Simulation summary

4H-SiC [P63mc], Cl on C's site next to Ga on Si's site, 4H polytype, charge +1, spin 1/2, on the hexagonal site of C and the hexagonal site of Si, about Cs symmetry, nucleus: Cl with 3 Si at 2.22 to 2.47 Å and 1 Ga at 2.36 Å, part of the defect, 2.47 Å from the atom with the most spin
functional: HSE06 hybrid DFT
remark: the isotropic part lacks core polarization; in a test radical the isotropic part was over 25% off the all-electron value
isotropic ³⁵Cl hyperfine coupling a: 65.1 MHz
axial ³⁵Cl hyperfine coupling b (A∥ = a + 2b): 1.82 MHz